Computed values

We ran r2SCAN+D3(BJ) on C5H10N10O2 (P-1) (at 0.5 GPa) (remark: doubtful: the cell isn't fully relaxed) and found that its hole effective mass (harmonic mean over directions) is 4.556 mₑ.

We ran DFT-r2SCAN on Cd2Pb2Se5Sn (P-1) (P-1 order with 50% unlike pairs) (remark: doubtful: it includes the strain energy of another functional's geometry) and found that its enthalpy of formation is -0.60 eV per atom.

When β-gallium(III) nitride (+0.8% uniaxial strain along [110]) is calculated with PET-OMat-S+D3(BJ) (machine-learned potential), the strain energy is 0.683 meV/atom and the uniaxial stress (+ tensile, − compressive) is 2.297 GPa.

When MgPb4S5 (R-3m) is calculated with DFT-HSE06, the calculated band-gap energy is 0.77 eV.

We ran DFT-HSE06 on SrCa3Ru2Ga2 (Cm) and found that its average volume per atom is 29.9 Å^3/atom.

We ran DFT (LDA) on FeV7 (I4/mmm) and found that its electronic density of states near the Fermi level (within about 0.2 eV) is 1.116 states/eV per atom.

We ran MACE-MPA-0 (machine-learned potential) on cobalt distannide (I4/mcm) (-0.75% uniaxial strain along [001]) and found that its strain energy is 0.470 meV/atom and its uniaxial stress (+ tensile, − compressive) is -1.090 GPa.

We ran HSE06+D3 on C7H9NO2S (P1) (at 1 GPa) and found that its calculated lowest direct band-gap energy E_dir is 5.104 eV.

When ordered AlTe0.5Se0.5 (P6_3mc) is calculated with DFT (LDA), the CBM effective mass is 0.40 mₑ.

When Co3CuNi3 (Cm) is calculated with MACE-MPA-0 (machine-learned potential), the lowest q = 0 optical phonon frequency ν_opt (minus sign if imaginary) is 128.9 cm^-1.

We ran DFT (LDA) on Ag4In3 (I4/mmm) (at 5 GPa) (remark: doubtful) and found that its electronic density of states near the Fermi level (within about 0.2 eV) is 0.258 states/eV per atom.

When Pb4SnSe3Te2 (R-3m) is calculated with PET-OMat-S (machine-learned potential), the enthalpy of formation is -0.47 eV per atom.

When Au2LaO4Sc (C2/m) is calculated with DFT-HSE06, the calculated band-gap energy is 3.32 eV.

We ran revTPSS on CuNi (Pm-3m) (on the lattice of IrCu) and found that its calculated band-gap energy is 0.00 eV.

We ran MACE-MPA-0 (machine-learned potential) on Au7Cu2In2 (Immm) and found that its VRH shear modulus G is 19.34 GPa, its modulus of elasticity (Hill average) is 54.52 GPa, its polycrystalline Poisson's ratio ν (Hill average) is 0.410, its polycrystalline P-wave velocity is 2.990 km s⁻¹, its S-wave velocity of the polycrystalline material is 1.169 km s⁻¹ and its Debye temperature from elastic constants is 149.1 K.

When S6SnV2 (C2/m) (spins alternating (010) planes) is calculated with r2SCAN+D3(BJ) (remark: doubtful: the average over energy may be far from the value at the Fermi level itself, and can even change the other way), the electronic density of states near the Fermi level (within about 0.4 eV) is 0.484 states/eV per atom.